Simulation summary

According to v2-sregTM, TaMoSSe3 (space group P3m1) has a density of states within about 0.2 eV of the Fermi level of 0.443 states/eV per atom.
At the HSE06 level, CaYAu2Li2 (space group Cm) shows a density of states within about 0.4 eV of the Fermi level of 0.487 states/eV per atom and a highest zone-centre vibration of the computed cell of 379.6 cm⁻¹.
According to r²SCAN, lithium zirconium rhodium silicide (LiZrRhSi) (space group F-43m) has a computed band gap of 1.79 eV.
At the PET-OMat-S (machine-learned potential) level, hafnium tantalum nitride (HfTaN) (space group P3m1) shows a volume of 14.4 Å³/atom.
At the r²SCAN level, W (space group Im-3m) shows a resistivity at 300 K of 5.0 μΩ cm. In experiments on it, the resistivity is 5.3 μΩ cm (bcc, 273 K).
According to PET-OMat-S (machine-learned potential), iridium silicide (IrSi2) (space group Pnnm) has a formation energy of -0.42 eV/atom.
According to PBEsol, PbSbO2Cl (space group Cmcm) has a static dielectric constant of 27.1.
According to HSEsol, L12 PtNi3 (space group Pm-3m) (remark: doubtful: the run may have ended in a false, metastable or unconverged electronic or spin state) has a lowest optical phonon at the zone centre (negative if imaginary) of 149.8 cm⁻¹.
At the PBEsol level, InAl3P3As (space group Pmm2) shows a transverse speed of sound in a polycrystal of 3.439 km/s and an elastic Debye temperature of 405.9 K.
According to r²SCAN, Li2ZrGeN2O2 (space group Pmm2) has a volume of 10.1 Å³/atom.
At the LDA level, La2AgAu (space group R-3m) shows a density of states within about 0.2 eV of the Fermi level of 1.161 states/eV per atom and a mean Fermi velocity of 2.869 10⁵ m/s.
According to r²SCAN, intermetallic Sc4AgZn (space group P4/mmm) has a resistivity from phonons at 300 K (in the basal plane) of 89.95 μΩ cm, a resistivity from phonons at 300 K (along c) of 109.9 μΩ cm, an electron-phonon coupling constant λ of 0.598 and an electrons' mean free path at 300 K of 1.960 nm.
At the HSE06 level, tin silicide (Sn3Si2) (space group I4_1/amd) shows a volume of 28.4 Å³/atom.
According to LDA (VWN), calcium indium oxide (Ca3In2O6) (space group I4/mmm) (at 6 GPa) has a computed band gap of 1.09 eV.
According to r2SCAN+SOC, intermetallic HfPdCu4 (space group F-43m) has a formation energy of -0.33 eV/atom.
According to BEEF-vdW, intermetallic MoCo (space group P4/mmm) (-2% biaxial strain in the (001) plane) has a lowest optical phonon at the zone centre (negative if imaginary) of 176.7 cm⁻¹.